First-principles data

HfSn2GeO8 in P-4m2, #115, neutral O-site vacancy (VO) (next to 1 Hf and 2 Sn), cell size N_atoms = 24 | DD-r²SCANH | theoretical largest energy gap near the Fermi level 3.964 eV | theoretical energy separation between the highest filled and lowest empty states 3.964 eV
KSnH in P-1, In substituting for Sn, 1 in 12 | DFT (r2SCAN) | theoretical largest energy gap near the Fermi level 0.328 eV | theoretical energy separation between the highest filled and lowest empty states 0.328 eV
Ga2Al2NP3 in Pm, #6, Sn-for-Al substitution (SnAl) (site 1 of 4), 1 in every 8 substituted | DFT (r2SCAN) | theoretical largest energy gap near the Fermi level 0.970 eV | theoretical energy separation between the highest filled and lowest empty states 0.000 eV
Rb2GeAs2 in Ibam | hybrid DFT (HSE06) | theoretical largest energy gap near the Fermi level 1.547 eV | theoretical energy separation between the highest filled and lowest empty states 1.547 eV